DFT results

- Se-site Fe in free-standing 2H-MoSe₂ single layer: r²SCAN+rVV10 + spin-orbit coupling (remark: such values missed their lab check) transition level ε(0/+) measured from the VBM 0.40 eV, transition level ε(0/+) measured down from the CBM 1.07 eV, defect level ε(+1/0) with respect to the vacuum level -5.08 eV, transition level ε(-/0) measured from the VBM 1.28 eV, transition level ε(-/0) measured down from the CBM 0.19 eV, defect level ε(0/-1) with respect to the vacuum level -4.20 eV
- Cu(fcc)/W(bcc, 4 ML)/Cu(fcc) stack in the (111)/(110)/(111) orientation, bottom-to-top order, 9:7:9 commensurate interface supercell (surface cells per layer), max. strain 1.7%, layer-to-layer twist of close-packed rows 7°, then 7°, top electrode twinned with respect to the bottom one: DFT (PBEsol) (remark: the same calculation in r2SCAN missed its lab check; an idealized interface) adhesion energy of the W/upper Cu interface 4.04 J/m^2
- reaction W((CH3)3CN)2(N(CH3)2)2* → W(CH3C(CH2)(CH3)N)((CH3)3CN)(N(CH3)2)2* + H* on Si-terminated tetragonal WSi2(112): r²SCAN+rVV10//rev-vdW-DF2 (remark: this method puts whole depositions too far uphill) ΔE of reaction with adsorbates at infinite separation -1.06 eV
- structurally rearranged OH-functionalized amorphous SiO₂ that has adsorbed 0.7 HF molecules per square nanometer, 1.45 nm² supercell: r²SCAN+rVV10 (remark: a rebuilt layer, which a real surface needn't reach; one patch of a glass that a learned potential made) ⟨q_Bader⟩ before modification, surface O sites taking up 1 added H -1.69 e, mean QTAIM (Bader) atomic charge of surface O in the modified surface, 1 added H attached -1.46 e, mean O–Si back-bond length before modification, for back bonds that stay intact, surface O bonded to 1 of the added H 1.637 Å, mean interatomic distance along intact O–Si back bonds in the modified surface, for surface O binding 1 added H 1.628 Å
- the aqueous equilibrium [Co(NH3)5(H2O)]³⁺ ⇌ [Co(NH3)5(OH)]²⁺ + H⁺: ωB97M-V/SMD//B3LYP-D4 with no outer waters and a literature proton hydration energy (remark: this method missed its lab check; the method's mean absolute error on like measurements is 4.1 log units) pKa value at 25 °C 1.4, standard Gibbs free energy of reaction at 25 °C 7.9 kJ/mol
- the gas-phase reaction BCl(OH)2 → B(OH)2 + Cl: a collision-limit estimate on PBE0-D3(BJ) (remark: not checked against measurements) upper bound on log10(k∞/s⁻¹) at 200 °C -38.3, upper bound on log10(k∞/s⁻¹) at 300 °C -28.7, upper bound on log10(k∞/s⁻¹) at 400 °C -21.9
- the gas-phase dissociative electron attachment e⁻ + HfF4(thf) → HfF3(thf)⁻ + F, thf: tetrahydrofuran: B2GP-PLYP-D3(BJ)//ωB97X-D3(BJ) (remark: not checked against measurements) 0 K thermochemical limit for the reaction 6.48 eV
- hydroxylated monoclinic HfO2(-111), with 2.3 terminal OH and 2.3 bridging OH per nm², band of the rock of CH3 bonded to Si (the lower in wavenumber of 2 such; one mode per cell) at the reacting site after the step O-H* + SiMe2(NMe2)2 → O-SiMe2(NMe2)* + HNMe2, 1.3 nm² cell: rev-vdW-DF2 (remark: such values missed their lab check in r2SCAN+rVV10; the product may have lower forms) harmonic vibrational frequency 715 cm-1
- β-Si₃N₄, B at the Si position (B_Si): DD-RSH-CAM dNN(B–N) at q = +1 1.56 Å, magnitude of the B displacement from its lattice site for defect charge +1 0.07 Å, dNN(B–N) at q = 0 1.58 Å, magnitude of the B displacement from its lattice site for defect charge 0 0.12 Å, dNN(B–N) at q = -1 1.60 Å, magnitude of the B displacement from its lattice site for defect charge -1 0.02 Å
- a-TiO₂ surface terminated by OH (4.1 nm⁻²), with Ru(dmbd)(CO)₂ chemisorbed through loss of CO from Ru(dmbd)(CO)₃, reaction Ru(dmbd)(CO)2* + H2 → Ru(dmbd)(CO)(H2)* + CO, surface cell area 1.46 nm²: HSE06-D3(BJ)//r²SCAN+rVV10 (remark: not checked against measurements; one patch of a glass that a learned potential made; the ligand could probably leave far faster unaided) ETS − EIS, with the adsorbed state as initial state (IS) 1.83 eV, TS energy relative to separated reactants 1.54 eV
- isolated neutral N–Ar atom pair, most stable electronic state found, E = 0 for the dissociated atoms: scalar-relativistic ωB97M-V (remark: not checked against measurements) E_int at R = 0.1 Å 9426.9 eV, E_int at R = 0.125 Å 6629.7 eV, E_int at R = 0.15 Å 4908.5 eV, E_int at R = 0.2 Å 2940.3 eV, E_int at R = 0.25 Å 1872.0 eV, E_int at R = 0.3 Å 1243.8 eV
- amorphous MoO₃ with 4.1 OH/nm² (model of the native oxide on Mo), reaction O-H* + MoO2Cl2 → O-MoO2Cl* + HCl at a full inhibitor layer of butylphosphonic acid (bound by BuPO3H2 + OH* → PC4H10O3* + H2O; 3.4 per nm²), less one molecule per cell,, 1.46 nm² supercell, gas pressure 10 Pa: transition-state theory on r²SCAN+rVV10 (remark: not checked against measurements; from a constrained structure, not a true saddle; one patch of a glass that a learned potential made; the products lie above the transition state; the reference layer relaxed to a lower form; with estimated vibrations) kB T² d ln k/dT for the reaction from the adsorbed state at 400 °C 0.48 eV, base-10 logarithm of the Arrhenius A factor for reaction from the adsorbed precursor state in s⁻¹ at 400 °C 13.2, log10 of the first-order rate constant for reaction of the adsorbed species, in s⁻¹, at 400 °C 9.6, decadic logarithm of the reaction probability per incident molecule at 400 °C -3.6
- 1.3×10²¹ cm⁻³ P-doped SiC (polytype 4H, P63mc, Si-site dopant fraction 2.78%), periodically repeated neutral dopants, k site coordinated by 4 C, r2SCAN lattice constants of the pristine host, site symmetry 3m, no SOC: LAK on r²SCAN geometries (remark: the same calculation in HSE06 missed its lab check; another form is close in energy, and other methods may prefer it) free-carrier optical mass for light polarised along c (rigid-band host, equal electron concentration) 0.707 mₑ, in-plane (⊥ c) electron optical mass for the rigid-band host at equal carrier concentration 0.387 mₑ
- rutile-type TiO₂ with 2 substitutional Al on the Ti sublattice and 1 vacancy on the O sublattice per 8-formula-unit cell, lowest arrangement found, (101) film strained 50% of the way to the lattice of SnO2, space group P1: r²SCAN+rVV10 (remark: not checked against measurements) E(strained) − E(stress-free) 42.5 meV per formula unit, average in-plane stress σ_avg (> 0 for tension) 7.8 GPa, in-plane epitaxial strain applied through basal lattice constant a (positive for tension) 2.35 %, c-parameter misfit strain imposed on the film plane (+ tensile, − compressive) 4.19 %
- wurtzite GaN with Sc on 41.7% of the cation sites, (0001) film at -2% biaxial strain, one quasi-random Ga28Sc20N48 cell, uniform polarization reversal through the layered hexagonal structure: DFT-LDA (remark: not checked against measurements) polarization switching barrier 378.7 meV per formula unit, ΔE between final and initial polarization states, E_final − E_initial, with dopants kept on their original sites -1.5 meV per formula unit
- β-Ga₂O₃ (space group C2/m), C at the O position (C_O), oxygen site having 3 gallium neighbours, mean distance 1.91 Å, excess of spin-up over spin-down worth 0 μB at charge +2 and 1 μB at charge +1, charge +1 relaxed to a metastable form: r2SCAN meta-GGA (remark: one charge is never the lowest (negative U); the host also self-traps holes; such barriers missed their lab check, and real ones can be far lower) classical barrier for hole capture at charge state +1 (configuration-coordinate diagram) 0.06 eV, ΔEb for h⁺ capture (Marcus), initial charge state +1 0.07 eV
- InGaZnO₄ in a low-density amorphous state at 4.75 g/cm³, Zn atom (bonded to 4 O; 3.30 Å from the defect) at an O vacancy holding one H (charge -1; as H on metal; the missing O was bonded to 1 Ga and 3 Zn; nearest metals Ga at 1.7 Å, Zn at 1.8 Å, Zn at 2.1 Å, Ga at 3.7 Å and In at 3.7 Å): r2SCAN meta-GGA (remark: not checked against measurements; a learned potential made the glass; it may ionize in a larger cell; metals trap two of the electrons, and in HSE06 such forms are almost never as stable as charge +1; without the cell's charged background, about 0.2 eV higher per unit of positive charge; with the core hole its sign may differ) initial-state Zn 1s binding energy relative to the average for zinc in the defect-free film -0.81 eV, Zn 1s BE shift (initial state only, same atom, defective minus pristine) -0.46 eV
- gas-phase dissociative ionization e⁻ + Al(C5Me5)Me2 → Al(C5Me5)Me⁺ + CH3 + 2 e⁻: B2GP-PLYP-D3(BJ)//ωB97X-D3(BJ) (remark: not checked against measurements) 0 K thermochemical limit for the reaction 7.77 eV
- polar orthorhombic (space group No. 29) ZrO₂ with Ce on 6.25% of cation sites, the dopants arranged to fill adjacent cation planes normal to c in turn, unstressed, Zr₃₀Ce₂O₆₄ simulation cell, polarization switching of 32 f.u. along the lowest unconstrained path identified: r²SCAN+rVV10 volume per cation at the transition state 34.39 Å³, theoretical energy gap (at the transition state) 2.49 eV
- gas-phase dissociative ionization e⁻ + HNsBu2 → CH3CH2CH(CH3)NH + CH3CHCH2CH3⁺ + 2 e⁻, parent molecule: di-sec-butylamine: B2GP-PLYP-D3(BJ)//ωB97X-D3(BJ) (remark: this method's mean absolute error is over its lab check's limit) 0 K thermochemical limit for the reaction 10.52 eV
- CoSi₂ (space group Fm3̄m), isolated [110] wire in vacuum, 1.01 nm in diameter,, 24 atoms per unit cell, composition Co₈Si₁₆: r2SCAN meta-GGA (remark: magnetic here, unlike the bulk, perhaps spuriously; another spin state competes) largest local magnetic moment on any atom 0.08 Bohr magnetons, minimum local magnetic moment (negative if antiparallel to the largest) -0.02 Bohr magnetons, sum of local magnetic moments per 24-atom cell 0.17 Bohr magnetons
- gas-phase DI channel e⁻ + GeO(OH) → 2e⁻ + Ge(OH)⁺ + O: PBE0-D3(BJ)//ωB97X-D3(BJ) (remark: not checked against measurements) 0 K thermochemical limit for the reaction 10.98 eV
- clean cobalt (0001) surface, reaction MoCl5 → MoCl5* (between the inhibitors) at a full inhibitor layer of acetylacetone (enol) (bound by Hacac → C5H7O2* + ½ H2; 2.7 per nm²), surface cell area 1.47 nm²: r²SCAN+rVV10 (remark: not checked against measurements; other bonds change too; the inhibitors move aside, over an unknown barrier) ΔEr for forming the adsorbed products from the non-interacting reactants -1.86 eV
- bilayer model 2 of a-SiO₂ on top of a-InGaZnO₄, N on O's site with added H (charge 0; 0.6 Å into the amorphous InGaZnO4 from the interface; nearest its centre are H at 0.5 Å, N at 0.5 Å and Zn at 2.1 Å) in a stack: PBEsol on HSE06 geometries (remark: atoms' shifts narrowly missed their lab check; one small model of the interface) change in O 1s binding energy on introducing the defect (initial-state model, single atom, lower in value of 2 kinds of site 3.0 Å from the defect centre) -0.20 eV, defect-induced O 1s core-level binding energy shift (initial-state approximation, single atom at 3.0 Å from the defect centre, higher-valued of 2 groups there) -0.03 eV, change in initial-state O 1s binding energy caused by the defect at one atom 3.1 Å from its centre -0.11 eV, change in initial-state O 1s binding energy caused by the defect at one atom 3.3 Å from its centre 0.00 eV, change in initial-state Si 2p binding energy caused by the defect at one atom 3.7 Å from its centre 0.00 eV, average initial-state O 1s BE shift due to the defect for the 2 atoms in the lower-valued of 2 groups 3.7 Å from its center 0.00 eV
- ZrSi2 (space group Cmcm), Zr on Si's site paired with interstitial Si, lowest such form found: r²SCAN + dilute-defect thermodynamics (remark: not checked against measurements) effective formation energy at 300 °C in the stoichiometric crystal 6.37 eV, apparent defect formation energy at 300 °C, 0.2 at.% excess Si 7.47 eV, apparent defect formation energy at 300 °C, 0.2 at.% excess Zr 4.17 eV
- amorphous In-Ga-Zn oxide (In:Ga:Zn = 2:1:2), In atom (neighbours O at 2.08, 2.12, 2.14, 2.21 and 2.28 Å; nearest metal Zn at 3.05 Å; 3.85 Å from the defect) at interstitial H (charge +1; as a hydroxyl; nearest metals Ga at 2.3 Å, Zn at 2.4 Å, Ga at 2.5 Å, Ga at 2.9 Å and In at 3.3 Å): HSE06 ΔSCF on r²SCAN geometries (remark: not checked against measurements; a learned potential made the glass; includes a lasting rearrangement of the glass; without the cell's charged background, about 0.2 eV higher per unit of positive charge) indium 3d core-level binding energy minus its mean value in the film without defects 0.25 eV
- wurtzite-type AlN with boron on 25% of the cation sites, filling adjoining basal planes sequentially, Al₃₆B₁₂N₄₈ supercell, zero stress, monodomain: HSE06 hybrid DFT (remark: not checked against measurements) elastic stiffness constant C11 357 GPa, elastic stiffness constant C12 116 GPa, elastic stiffness constant C13 117 GPa, elastic stiffness constant C33 414 GPa, elastic stiffness constant C44 115 GPa
- Ru(0001), with a quarter layer of O in hcp hollows (2×2), Si atom (in C3H9Si; bonded to 3 C, and to O of the surface) of reacted SiHMe3 (split into C3H9Si (on O) and H (on Ru)), coverage 0.99 per nm²: RPBE ΔSCF on r²SCAN+rVV10 geometries (remark: its lab check passed, but had no case like this; other products may be lower) EB(Si 2p3/2) (EF = 0, calibrated to one experimental line) 100.85 eV
- dangling bond of Si3≡C• type near the SiO₂ interface with both polar faces of 4H-SiC (model 4), 0.8 Å into the 4H-SiC from interface 2, the C face, (000-1), of 4H-SiC against SiO2, total charge 0, reaction: C• + H2 → C-H + H: LC-ωPBE (remark: one path at one site in one model; the same calculation in HSE06 missed its lab check) forward barrier height 0.64 eV, activation energy of the reverse reaction 0.76 eV, reaction energy ΔEr (EFS − EIS) -0.12 eV
- the gas-phase reaction BiH2(NHMe) → BiH3 + HN=CH2: CCSD(T)//PBE0-D3(BJ) (remark: not checked against measurements) 298 K reaction enthalpy 74.1 kJ/mol
- gas-phase reaction B(OMe)3 → BH(OMe)2 + HCHO: CCSD(T)//PBE0-D3(BJ) (remark: not checked against measurements) one-step enthalpy of the transition state relative to the reactants at 298 K 316.3 kJ/mol
- *Mo(N(CH₃)₂)4 → *Mo(CH₃NCH₂)(N(CH₃)₂)3 + *H over Si/Mo(110) (Si precoverage 14.3 atoms/nm²), supercell area of 1.75 nm²: RPBE//rev-vdW-DF2 (remark: an adsorbed state may be short-lived; the surface itself rearranges) reverse activation energy relative to the separately adsorbed products 0.68 eV